{"compound": "hydroxyl-covered (0001) face of alpha-Al2O3 with 15.3 bridged OH groups/nm²", "system": "band of the C-C stretch of CH bonded to two C and Ru (mixed with the bend of CH bonded to two C and Ru; C-C stretch of CH2 bonded to two C; the higher in wavenumber of 2 such; one mode per cell) at the reacting site after the step O-H* + Ru(EtCp)2 → O-Ru(EtCp)* + EtCpH, supercell cross-section 1.4 nm²", "method": "rev-vdW-DF2", "remark": "not checked against measurements; the product may have lower forms", "surface-normal component of the infrared intensity per cell [km/mol]": 0.0}
{"compound": "clean (2×2)-reconstructed InN(0001) with indium adatoms", "system": "neutral B atom on In's site, periodic surface cell, 1.30 nm²", "method": "r²SCAN+rVV10", "remark": "includes a rearrangement of the surface", "mean length of the B atom's bonds to the host (in an adatom's place) [Å]": 2.08, "mean length of the B atom's bonds to the host (in the top atomic layer (a site that bears an adatom)) [Å]": 1.53}
{"compound": "6-fold site of α-AlF3(01-12)", "system": "reaction Al(SCH3)* + F* + CH3SH(g) → Al(SCH3)2* + HF(g) at a top Al atom (originally bonded to 6 F), 1.92 nm^2 surface supercell", "method": "ωB97M-V//r²SCAN+rVV10", "remark": "not checked against measurements", "ligand uptake energy (negative = exothermic) [eV]": 0.69}
{"compound": "gas-phase insertion Ti(CH3)2Cp2 + SiH2 → Ti(SiH2CH3)(CH3)Cp2", "method": "ωB97X-D3(BJ)", "distance in the product between the formerly bonded Ti and C atoms [Å]": 3.79, "Mayer bond order (MBO) of the cleaved Ti–C bond in the product": 0.02, "length of the newly formed Ti–Si bond in the product [Å]": 2.51, "MBO of the newly formed Ti–Si bond in the product": 0.81, "length of the newly formed Si–C bond in the product [Å]": 1.89, "MBO of the newly formed Si–C bond in the product": 1.08}
{"compound": "monoclinic (P21/c) Hf0.5Zr0.5O2 with Gd on 6.25% of the cation sites and compensating vacancies on 1.56% of the O sites", "system": "clamped to the polar phase's (001) plane at +2% biaxial strain, in its own lowest orientation, one quasi-random Hf15Zr15Gd2O63 cell", "method": "DFT-PBEsol", "remark": "not checked against measurements", "energy difference from the polar Pca2_1 film, E − E_film(Pca2_1) [meV per formula unit]": -74.1}
{"compound": "monoclinic (P21/c) ZrO2 with Mg on 6.25% of the cation sites and Mo on 6.25% of the cation sites", "system": "stress-free, one quasi-random Zr28Mg2Mo2O64 cell", "method": "hybrid DFT (HSE06)", "remark": "not checked against measurements", "minimum pseudocubic lattice parameter [Å]": 5.128, "pseudocubic lattice parameter b_pc, with a_pc ≤ b_pc ≤ c_pc [Å]": 5.168, "longest edge of the pseudocubic cell [Å]": 5.317}
{"compound": "Li at an Ta site in a-TaB2", "system": "sample mean, one value per site", "method": "RPBE on r²SCAN geometries", "remark": "not checked against measurements; a learned potential made the glass", "E_f of the substitutional defect relative to bulk Li and bulk Ta [eV]": 0.87}
{"compound": "AlN", "system": "hafnium replacing aluminum neighboring oxygen replacing nitrogen, charge +1, spin 1/2, about C1 symmetry, nucleus: O with 3 Al at 1.86 to 2.02 Å and 1 Hf at 2.13 Å, part of the defect, 2.13 Å from the atom with the most spin", "method": "hybrid DFT (HSE06)", "isotropic ¹⁷O hyperfine constant A_iso [MHz]": -71.0, "anisotropic ¹⁷O hyperfine coupling constant b (A∥ = a + 2b) [MHz]": -10.2, "¹⁷O nuclear quadrupole coupling e²Qq/h [MHz]": -1.52, "asymmetry parameter η": 0.58, "N↑ − N↓ in the atom's Voronoi cell [electrons]": 0.093, "PAW-sphere s spin population of the atom [electrons]": 0.007}
{"compound": "MgAl2O4", "space_group": "Fd-3m", "system": "spinel structure, in tension along [110], other stresses relaxed", "method": "DFT (r2SCAN)", "remark": "past the first instability in r2SCAN", "lateral strain ε_lat parallel to [001] at 32.5% axial extension [%]": -18.2, "lateral strain ε_lat parallel to [001] at 35% axial extension [%]": -18.7, "lateral strain ε_lat parallel to [001] at 37.5% axial extension [%]": -19.2, "lateral strain ε_lat parallel to [001] at 40% axial extension [%]": -19.5}
{"compound": "decomposition of adsorbed Hf(NH3)Br4 to adsorbed HfBr4 and adsorbed NH3 on Hf/N-terminated HfN(100)", "method": "optB88-vdW//rev-vdW-DF2", "remark": "the same calculation in rev-vdW-DF2 missed its lab check; a stray imaginary mode, so a lower structure may lie near; no saddle was found on the path", "forward barrier on the proposed reaction coordinate, measured from the adsorbed reactant [eV]": 1.04}
{"compound": "the aqueous equilibrium [Bi(H2PO4)(H2O)7]²⁺ + H2PO4⁻ ⇌ [Bi(H2PO4)2(H2O)4]⁺ + 3 H2O", "system": "ligand, in any protonation state: phosphate", "method": "r²SCAN-D4/SMD//B3LYP-D4 with no outer waters", "remark": "the same calculation in ωB97M-V/SMD missed its lab check; the method's mean absolute error on like measurements is 10.1 log units", "common logarithm of the equilibrium binding constant at 25 °C": 10.1}
{"compound": "cubic CaF2", "system": "sodium replacing calcium neighboring yttrium replacing calcium, most stable geometry for each charge state", "method": "DFT (r2SCAN)", "remark": "the supercell may bias an open shell's anisotropy; not checked against measurements", "min. slope of formation energy vs. (001) biaxial tensile strain across orientational variants of the defect, q = +1, E_F = VBM [meV/%]": -67, "maximum dE_f/dε over defect orientations for biaxial tensile strain in the (001) plane, q = +1, E_F at the VBM [meV/%]": 13, "lowest slope of formation energy vs. tensile strain among defect orientations, uniaxial stress along [110], charge +1, Fermi level at the valence band maximum [meV/%]": -22, "max ∂E_form/∂ε for [110] uniaxial stress, tension positive, maximum taken over orientations, charge state q = +1, ε_F = VBM [meV/%]": 3}
{"compound": "outward Cl diffusion at the Si-terminated (10-11) facet of hexagonal MoSi2", "system": "Cl coverage 1.4 nm⁻², lowest-energy subsurface site (depth ≤ 2.15 Å) → lowest-energy adsorption site", "method": "RPBE on rescaled rev-vdW-DF2 geometries", "remark": "not checked against measurements; metastable, as a structure with a displaced host atom lies over 1 eV lower; a lower route may have been missed; the saddle leads to a state with a displaced host atom; not the effective barrier, as the route passes a lower minimum that would trap the atom", "energy of the saddle point relative to the starting site, without zero-point energy [eV]": 0.18}
{"compound": "gaseous RhO(acac)(cod)", "system": "acac: acetylacetonate, cod: 1,5-cyclooctadiene", "method": "r²SCAN-D4//ωB97X-D3(BJ)", "remark": "the singlet is spin-contaminated, so the true gap may be twice this", "S–T gap (E_singlet − E_triplet) [kJ/mol]": 14.4}
{"compound": "GaN", "system": "beryllium interstitial, charge +2, C3v symmetry, local vibrational mode: the highest of 3, 2-fold degenerate", "method": "DFT (r2SCAN)", "mode frequency (harmonic) [cm⁻¹]": 821, "harmonic vibrational frequency ω calculated with the smaller number of displacements used for comparing DFT functionals [cm⁻¹]": 824}
{"compound": "substitutional Ti on Mo sites at the MoSi2(110)/TaN(0001) interface (tetragonal MoSi2, Ta-terminated WC-type TaN)", "system": "interfacial solute density of one atom per 0.71 nm², 4:9 surface cells in coincidence at 0.1°, TaN side strained by 2.8% and 2.5%", "method": "RPBE", "remark": "not checked against measurements; an idealized interface, with no sites tried inside the TaN", "lowest segregation energy, referenced to a substitutional site in bulk MoSi2 (negative values favour segregation) [eV]": -0.41}
{"compound": "gas-phase oxidative addition Rh(EtCp)(CO) + HBr → RhH(EtCp)Br(CO)", "method": "PBE0-D3(BJ)//ωB97X-D3(BJ)", "remark": "the same calculation in ωB97M-V missed its lab check on transition metals' reaction enthalpies", "enthalpy change of the reaction at 298 K [kJ/mol]": -195.5}
{"compound": "CH3CH(CH3)OH(ads) → CH3C(CH3)OH(ads) + H(ads) on Ru(0001) with 1.3 nm⁻² of preadsorbed hexafluoroacetylacetonate", "system": "1.59 nm² cell, hfac: hexafluoroacetylacetonate", "method": "r²SCAN+rVV10//rev-vdW-DF2", "remark": "the same calculation in rev-vdW-DF2 missed its lab check on clean surfaces' barriers", "reaction barrier measured from the adsorbed reactant [eV]": 0.85}
{"compound": "reconstructed clean m-HfO2(001) surface, subsequently with O exchanged for 2 Cl (2.8 per nm²)", "system": "recoil ejection of HfCl from the surface, single-trajectory MD, 12.06 eV recoil of the whole HfCl group along the outward surface normal, 3 Hf-O and 1 Hf-Cl bonds to the surface, Hf 2.27 Å below the highest atom, 1.06 nm² cell, 0 K, departing fragment including ligands taken along by the kicked atoms and excluding any that broke off", "method": "r²SCAN molecular dynamics", "remark": "may be off, as the trajectory didn't conserve energy well", "magnetization inside the outgoing fragment's atomic spheres at 16.26 fs [μ_B]": 0.00, "magnetization inside the outgoing fragment's atomic spheres at 33.76 fs [μ_B]": 0.00, "magnetization inside the outgoing fragment's atomic spheres at 57.76 fs [μ_B]": 0.00, "magnetization inside the outgoing fragment's atomic spheres at 88.69 fs [μ_B]": 0.00, "magnetization inside the outgoing fragment's atomic spheres at 136.01 fs [μ_B]": 0.00, "magnetization inside the outgoing fragment's atomic spheres at 178.01 fs [μ_B]": 0.00}
{"compound": "amorphous InGaZnO4 (cooled at 270 K/ps)", "system": "O atom (bonded to 2 In, 1 Ga and 1 Zn; to 1 In, 1 Ga and 1 Zn without the defect; 3.84 Å from the defect) at interstitial H (charge -1; as a hydroxyl; nearest metals Zn at 2.3 Å, Zn at 2.4 Å, In at 3.0 Å, Ga at 3.0 Å and In at 3.0 Å)", "method": "DFT (r2SCAN)", "remark": "such values missed their lab check; a learned potential made the glass; metals trap two of the electrons, and in HSE06 such forms are almost never as stable as charge +1", "¹⁷O quadrupole coupling C_Q (eQV_zz/h) [MHz]": 3.70, "electric field gradient asymmetry parameter": 0.41}
{"compound": "reaction CH2CHCH* → CHCHCH* + H* on Ni-terminated δ-Ni2Si(100) (axes b < a < c) precovered with 15.3 Si per nm²", "system": "cell cross-section 1.05 nm^2", "method": "harmonic transition-state theory on RPBE//rev-vdW-DF2", "log10 of the reverse reaction rate per site in s⁻¹ at unit coverages and 300 °C": 3.0}
{"compound": "4H-SiC slab with SiO2-covered polar surfaces", "system": "C atom (bonded to 4 Si at 1.87 to 1.97 Å; 3.1 Å from the defect's centre; 1.3 Å into the 4H-SiC from the interface at the Si face (0001) of 4H-SiC) at a C vacancy (charge +2; 3.8 Å into the 4H-SiC from the interface at the Si face (0001) of 4H-SiC) in a stack", "method": "r²SCAN ΔSCF on HSE06 geometries", "remark": "atoms' shifts narrowly missed their lab check; one small model of the interface", "ΔE_B(C 1s) relative to the same atom in the defect-free system [eV]": 0.92}
{"compound": "Si(100)-(2×1) with OH- and H-capped dimer ends, the OH ends all on one side of the row", "system": "one impact of a neutral 25 eV Ar atom, normal impact, aimed 0.1 Å from the top Si atom, perpendicular distances of the path 0.97 Å to H 2.0 Å above the top and 0.73 Å to O 1.5 Å above the top, slab temperature 0 K, depth zero at the host's highest atom, positive into the slab, negative above", "method": "r²SCAN molecular dynamics", "remark": "the total energy wasn't well conserved; one trajectory, not a mean", "ΔE_pot at 354.4 fs [eV]": 11.78, "ΔE_pot at 395.7 fs [eV]": 11.61}
{"compound": "amorphous In-Ga-Zn oxide (In:Ga:Zn = 4:1:1)", "system": "O atom (bonded to 3 In; 2.63 Å from the defect) at an O vacancy holding one H (charge -1; as H on metal; the missing O was bonded to 1 In and 2 Ga; nearest metals Ga at 1.6 Å, In at 1.7 Å, Ga at 2.1 Å, In at 3.5 Å and In at 3.6 Å)", "method": "LAK on r²SCAN geometries", "remark": "such values missed their lab check; a learned potential made the glass; it may ionize in a larger cell; metals trap two of the electrons, and in HSE06 such forms are almost never as stable as charge +1", "¹⁷O quadrupole coupling C_Q (eQV_zz/h) [MHz]": 4.50}
{"compound": "Ga-Zn-O in the amorphous phase (Ga:Zn at. ratio 1:1)", "system": "O atom (neighbours Ga at 1.87 Å (which has 4 O), Ga at 1.93 Å (3 O), Zn at 2.10 Å (4 O); 2.94 Å from the defect) at an O vacancy (charge 0; the missing O was bonded to 2 Ga and 1 Zn; nearest metals Ga at 1.2 Å, Ga at 1.6 Å, Zn at 2.1 Å, Zn at 2.8 Å and Ga at 3.2 Å)", "method": "r²SCAN with a full core hole", "remark": "such values missed their lab check; a learned potential made the glass", "chemical shift of the O K absorption edge onset vs. the same atom with the defect absent [eV]": -0.47, "ΔE_centroid (O K-edge XAS, relative to the same atom without the defect) [eV]": 0.14}
{"compound": "TaN (110)", "space_group": "#225", "system": "15.5 Å slab, a cut that shares one atomic plane's atoms between the two sides, with N outermost on one side and Ta on the other, reconstructed in a cell of 3.11 × 8.79 Å, on the side cut with N outermost, for the N atom 2.40 Å below the outermost atom", "method": "DFT (r2SCAN)", "remark": "in r2SCAN the structure is unstable, or nearly so, even before it's strained; may depend on the slab's thickness; r2SCAN probably overstates the clean faces' magnetism; the clean faces are a reconstruction, which may need heat to form; the slab may have begun to change phase, so it may depend on the thickness; the slab has begun to turn into another phase", "Bader charge [e]": -1.58, "nearest N–Ta separation [Å]": 1.931}
{"compound": "parallel-stacked bilayer BN sliding from the Ab Bc to the Ab Ca configuration", "system": "anion sites in capitals, lowest plane first, at a biaxial strain of -1%", "method": "optB86b-vdW", "remark": "not checked against measurements; this method probably binds layers somewhat too strongly", "layer-layer binding energy [meV/Å^2]": 24.36, "E_barrier for interlayer sliding [meV per unit cell]": 4.22, "sliding energy barrier per unit area [meV/Å^2]": 0.788}
{"compound": "amorphous In-Ga-Zn oxide (In:Ga:Zn = 3:1:2)", "system": "In atom (bonded to 6 O; 3.78 Å from the defect) at two interstitial H from a split H2 (charge 0; as one H on metal and a hydroxyl; the metals nearest to either H are Zn at 1.6 Å, Zn at 1.9 Å, Ga at 2.3 Å, Zn at 2.5 Å and In at 2.7 Å)", "method": "LAK on r²SCAN geometries", "remark": "such values missed their lab check, which had only other elements; a learned potential made the glass; includes a lasting rearrangement of the glass", "¹¹⁵In quadrupolar coupling constant C_Q [MHz]": -123}
{"compound": "clean GaAs(001)-(2×4)β2", "system": "neutral Sn atom on Ga's site, periodic surface cell, 2.55 nm²", "method": "r²SCAN+rVV10", "remark": "this method missed its lab check; the reference has a trapped carrier, so it depends on that one's depth", "ΔE_seg(6→2, 4-fold site), negative = favourable [eV]": -0.47, "sixth-to-second-layer segregation energy for the threefold site, negative if favorable [eV]": -0.83, "energy change on moving the atom from the sixth to the fourth layer [eV]": -0.36}
{"compound": "Ir(acac)(CO)2* = Ir(CO)2* + acac* on Ir(211) (H precoverage 5.5 nm⁻²)", "system": "1.82 nm² cell, acac: acetylacetonate", "method": "RPBE//rev-vdW-DF2", "remark": "an adsorbed state may be short-lived", "reaction barrier measured from the adsorbed reactant [eV]": 0.12}
{"compound": "Al", "system": "gold–vacancy pair, ground-state configuration along the migration path", "method": "DFT-PBEsol", "remark": "a rival form or path lies close; this method missed its lab check", "V_rel [Å3]": -6.4}
{"compound": "gaseous Ti(GeH3)(NMe2)3", "system": "name: tris(dimethylamido)(germyl)titanium", "method": "binary-encounter-Bethe (BEB) theory on Hartree-Fock orbitals with an ωB97M-V threshold", "remark": "not checked against measurements", "total ionisation cross section σ_ion for 50 eV electrons [Å²]": 29.3, "total ionisation cross section σ_ion for 70 eV electrons [Å²]": 30.9, "total ionisation cross section σ_ion for 100 eV electrons [Å²]": 30.0, "total ionisation cross section σ_ion for 200 eV electrons [Å²]": 23.7, "total ionisation cross section σ_ion for 500 eV electrons [Å²]": 13.9, "total ionisation cross section σ_ion for 1000 eV electrons [Å²]": 8.42}